DFT results

## Ba1 Cu2 S1 Se1 (P4/nmm)
r2SCAN, at 300 K with vibrations results
V(300 K) from r2SCAN with phonon contributions: 20.77 Å³ per atom

## Be15 Co8 Hf6 (Fm-3m)
r2SCAN results
remark: the magnetic order is undecided
net magnetization: 0.0 μB per atom